## the reaction AlCl3* + CuCl* → AlCl4* + Cu* on Al-terminated θ-CuAl2(001)
harmonic transition-state theory on rev-vdW-DF2 results
remark: this method missed its lab check on barriers; the surface itself rearranges
log₁₀(k_1/s⁻¹), forward step, per site with θ = 1 for each adsorbed reactant, T = 200 °C: 5.7
log₁₀(k_1/s⁻¹), forward step, per site with θ = 1 for each adsorbed reactant, T = 300 °C: 6.8
log₁₀(k_1/s⁻¹), forward step, per site with θ = 1 for each adsorbed reactant, T = 400 °C: 7.6
log10 of the reverse rate coefficient in s⁻¹ per surface site at 300 °C, for unit coverages of the reacting species: 7.9

## CHCHO(ads) → C2H2(ads) + O(ads) on the Ni(111) surface
harmonic transition-state theory on RPBE//rev-vdW-DF2 results
log₁₀ of the forward rate constant k_f (s⁻¹) at 200 °C: 0.2
log₁₀ of the forward rate constant k_f (s⁻¹) at 300 °C: 2.4
log₁₀ of the forward rate constant k_f (s⁻¹) at 400 °C: 3.9
log10 of the reverse rate coefficient in s⁻¹ per surface site at 300 °C, for unit coverages of the reacting species: -1.8

## conversion of surface-bound Al(CH3)3Cl and MoO2Cl into surface-bound Al(CH3)2Cl and MoO2(CH3)Cl on Mo(110)
harmonic transition-state theory on RPBE//rev-vdW-DF2 results
remark: a pose with a barely broken bond is lower; a lower minimum lies just before the saddle; only an estimate, as no saddle converged; further bonds break past the saddle
log₁₀(k_1/s⁻¹), forward step, per site with θ = 1 for each adsorbed reactant, T = 200 °C: -0.3
log₁₀(k_1/s⁻¹), forward step, per site with θ = 1 for each adsorbed reactant, T = 300 °C: 1.6
log₁₀(k_1/s⁻¹), forward step, per site with θ = 1 for each adsorbed reactant, T = 400 °C: 2.9

## BH2OC(CF3)(CHC(CF3)(O))(ads) → BHOC(CF3)(CHC(CF3)(O))(ads) + H(ads) on Cu(111)
harmonic transition-state theory on r2SCAN+rVV10//rev-vdW-DF2 results
remark: the same calculation in rev-vdW-DF2 missed its lab check on barriers
log₁₀ of the forward rate constant k_f (s⁻¹) at 200 °C: 11.3
log₁₀ of the forward rate constant k_f (s⁻¹) at 300 °C: 11.7
log₁₀ of the forward rate constant k_f (s⁻¹) at 400 °C: 12.0
log10 of the reverse rate coefficient in s⁻¹ per surface site at 300 °C, for unit coverages of the reacting species: 10.7
log10 of the reaction probability per gas-surface collision at 300 °C: 0.0

## the reaction SiF(CH3)2* → SiFCH3* + CH3* on W(110)
harmonic transition-state theory on optB88-vdW//rev-vdW-DF2 results
remark: the same calculation in rev-vdW-DF2 missed its lab check on barriers
log₁₀ of the forward rate constant k_f (s⁻¹) at 200 °C: 6.9
log₁₀ of the forward rate constant k_f (s⁻¹) at 300 °C: 7.9
log₁₀ of the forward rate constant k_f (s⁻¹) at 400 °C: 8.7
log10 of the reverse rate coefficient in s⁻¹ per surface site at 300 °C, for unit coverages of the reacting species: 4.6

## the reaction AlH(CH3)2Cl* → AlH(CH3)Cl* + CH3* on Al/Rh-terminated RhAl(110)
harmonic transition-state theory on rev-vdW-DF2 results
remark: this method missed its lab check on barriers; a bond is so stretched that an adsorbate may be little more than its pieces; only an estimate, as no saddle converged
log₁₀ of the forward rate constant k_f (s⁻¹) at 200 °C: 12.9
log₁₀ of the forward rate constant k_f (s⁻¹) at 300 °C: 12.9
log₁₀ of the forward rate constant k_f (s⁻¹) at 400 °C: 12.8

## the reaction Zn(C2H5)F* → ZnF* + C2H5* on Rh(111)
harmonic transition-state theory on optB88-vdW//rev-vdW-DF2 results
remark: the same calculation in rev-vdW-DF2 missed its lab check on barriers; the saddle is mainly another motion than the bond's breaking
log₁₀ of the forward rate constant k_f (s⁻¹) at 200 °C: 9.6
log₁₀ of the forward rate constant k_f (s⁻¹) at 300 °C: 10.1
log₁₀ of the forward rate constant k_f (s⁻¹) at 400 °C: 10.4
log10 of the reverse rate coefficient in s⁻¹ per surface site at 300 °C, for unit coverages of the reacting species: 4.9
log10 of the reaction probability per gas-surface collision at 300 °C: 0.0

## O2(ads) → 2 O(ads) on mixed-terminated (Al/Co) CoAl(110)
harmonic transition-state theory on r2SCAN+rVV10//rev-vdW-DF2 results
remark: the same calculation in rev-vdW-DF2 missed its lab check on barriers; it probably has a faster way to split; the slab's lower magnetic state isn't used
log₁₀ of the forward rate constant k_f (s⁻¹) at 200 °C: 12.3
log₁₀ of the forward rate constant k_f (s⁻¹) at 300 °C: 12.5
log₁₀ of the forward rate constant k_f (s⁻¹) at 400 °C: 12.6
log10 of the reverse rate coefficient in s⁻¹ per surface site at 300 °C, for unit coverages of the reacting species: -26.0
log10 of the reaction probability per gas-surface collision at 300 °C: 0.0

## N2O(ads) → N2(ads) + O(ads) on the Co(0001) surface
harmonic transition-state theory on r2SCAN+rVV10//rev-vdW-DF2 results
remark: the same calculation in rev-vdW-DF2 missed its lab check on barriers
log₁₀ of the forward rate constant k_f (s⁻¹) at 200 °C: 12.9
log₁₀ of the forward rate constant k_f (s⁻¹) at 300 °C: 12.8
log₁₀ of the forward rate constant k_f (s⁻¹) at 400 °C: 12.8
log10 of the reverse rate coefficient in s⁻¹ per surface site at 300 °C, for unit coverages of the reacting species: -13.2
log10 of the reaction probability per gas-surface collision at 300 °C: 0.0

## reaction Ru(EtCp)* + O* → Ru(cyclo[C(CH2CH3)CCHCHCH])* + OH* on Ru(10-15)
harmonic transition-state theory on RPBE//rev-vdW-DF2 results
remark: the barrier may be far too high, as the path may not begin at the reactant's lowest pose
log₁₀(k_1/s⁻¹), forward step, per site with θ = 1 for each adsorbed reactant, T = 200 °C: -2.4
log₁₀(k_1/s⁻¹), forward step, per site with θ = 1 for each adsorbed reactant, T = 300 °C: 0.3
log₁₀(k_1/s⁻¹), forward step, per site with θ = 1 for each adsorbed reactant, T = 400 °C: 2.3
log10 of the reverse rate coefficient in s⁻¹ per surface site at 300 °C, for unit coverages of the reacting species: 5.6

## the reaction Al(CH3CH(CH2)CH3)(CH2CHCH2)* → Al(CH3CH(CH2)CH3)* + CH2CHCH2* on Al/Ir-terminated IrAl(110)
harmonic transition-state theory on RPBE//rev-vdW-DF2 results
log₁₀ of the forward rate constant k_f (s⁻¹) at 200 °C: 9.9
log₁₀ of the forward rate constant k_f (s⁻¹) at 300 °C: 10.4
log₁₀ of the forward rate constant k_f (s⁻¹) at 400 °C: 10.7
log10 of the reverse rate coefficient in s⁻¹ per surface site at 300 °C, for unit coverages of the reacting species: 3.9

## the reaction Al(CH3CH(CH2)CH3)2F* → Al(CH3CH(CH2)CH3)F* + CH3CH(CH2)CH3* on Al-terminated Al3Ti(110)
harmonic transition-state theory on r2SCAN+rVV10//rev-vdW-DF2 results
remark: the same calculation in rev-vdW-DF2 missed its lab check on barriers
log₁₀ of the forward rate constant k_f (s⁻¹) at 200 °C: 9.4
log₁₀ of the forward rate constant k_f (s⁻¹) at 300 °C: 9.9
log₁₀ of the forward rate constant k_f (s⁻¹) at 400 °C: 10.2
log10 of the reverse rate coefficient in s⁻¹ per surface site at 300 °C, for unit coverages of the reacting species: 9.1
log10 of the reaction probability per gas-surface collision at 300 °C: 0.0

## step c-[CH2CH2CH2CH2CH](ad) → c-[CH2CH2CH2CHCH](ad) + H(ad) on the Si-terminated (011) facet of MnP-structured RhSi (b < a < c)
harmonic transition-state theory on rev-vdW-DF2 results
remark: this method missed its lab check on barriers
log₁₀ of the forward rate constant k_f (s⁻¹) at 200 °C: 2.0
log₁₀ of the forward rate constant k_f (s⁻¹) at 300 °C: 4.0
log₁₀ of the forward rate constant k_f (s⁻¹) at 400 °C: 5.3
log10 of the reverse rate coefficient in s⁻¹ per surface site at 300 °C, for unit coverages of the reacting species: 8.4

## the reaction HCN* → CH* + N* on Co/Si-terminated CoSi2(110)
harmonic transition-state theory on optB88-vdW//rev-vdW-DF2 results
remark: the same calculation in rev-vdW-DF2 missed its lab check on barriers
log₁₀ of the forward rate constant k_f (s⁻¹) at 200 °C: 3.6
log₁₀ of the forward rate constant k_f (s⁻¹) at 300 °C: 5.3
log₁₀ of the forward rate constant k_f (s⁻¹) at 400 °C: 6.5
log10 of the reverse rate coefficient in s⁻¹ per surface site at 300 °C, for unit coverages of the reacting species: 2.6
log10 of the reaction probability per gas-surface collision at 300 °C: -0.4

## breakdown of surface-bound Al(N(CH3)2)I2 into AlI2 and N(CH3)2 adsorbates on the aluminum-terminated (110) face of γ-phase TiAl
harmonic transition-state theory on r2SCAN+rVV10//rev-vdW-DF2 results
remark: the same calculation in rev-vdW-DF2 missed its lab check on barriers; the slab's lower magnetic state isn't used
log₁₀ of the forward rate constant k_f (s⁻¹) at 200 °C: 4.5
log₁₀ of the forward rate constant k_f (s⁻¹) at 300 °C: 6.1
log₁₀ of the forward rate constant k_f (s⁻¹) at 400 °C: 7.2
log10 of the reverse rate coefficient in s⁻¹ per surface site at 300 °C, for unit coverages of the reacting species: 8.0
log10 of the reaction probability per gas-surface collision at 300 °C: 0.0

## the reaction Mo(NH2)(OH)* → MoO(NH2)* + H* on Mo/N-terminated β-Mo2N(001)
harmonic transition-state theory on optB88-vdW//rev-vdW-DF2 results
remark: the same calculation in rev-vdW-DF2 missed its lab check on barriers; the program warned about an electronic state
log₁₀ of the forward rate constant k_f (s⁻¹) at 200 °C: 5.5
log₁₀ of the forward rate constant k_f (s⁻¹) at 300 °C: 6.8
log₁₀ of the forward rate constant k_f (s⁻¹) at 400 °C: 7.8